crystal  symmetry  theory  formation enthalpy [eV atom⁻¹]
Sc2Te3  I41md  PBEsol  -0.83